trigonal ordered In0.5Ga0.5Se (P-3m1) | PET-OMat-S+D3(BJ) (machine-learned potential) | G_H 15.49 GPa | Hill-averaged Young's modulus 39.56 GPa | C11 71.77 GPa | C12 24.22 GPa | C13 11.79 GPa | C33 41.27 GPa
tetragonal Ni2ScSi2 (I4/mmm), neutral Ni-on-Si antisite defect (NiSi), cell size N_atoms = 25 | r²SCAN (remark: doubtful: the average over energy may be far from the value at the Fermi level itself, and can even change the other way) | density of states N(E) averaged over approximately E_F ± 0.4 eV 0.644 states/eV per atom
bcc Fe (Im-3m), (001) surface, 5.7 Å film | RPBE | density of states N(E) averaged over approximately E_F ± 0.2 eV 1.236 states/eV per atom | spin polarization near E_F -72.99 % | largest atomic spin magnetic moment 3.104 μ_B
SnSi2 (P3m1), (11-20) surface, 8.2 Å film, hydrogen-capped | r²SCAN+D3(BJ) | ionisation energy 4.8 eV
cubic SrF2 (111) (Fm-3m), 13.5 Å thick film | HSE06@PBE | electron affinity 1.1 eV
tetragonal NiCoSi4 (P4/mmm), neutral Co-on-Ni antisite defect (CoNi), cell size N_atoms = 24 | PBEsol | average outward displacement of the defect's nearest neighbors -0.026 Å | largest atomic shift in the host crystal 0.026 Å
monoclinic Ag2Mg (110) (C2/m), 11.9 Å thick film | PBE | electron work function 3.8 eV
rhombohedral ZnMgSSe (11-20) (R3m), 8.1 Å thick film | HSE06@PBE | theoretical band gap 3.5 eV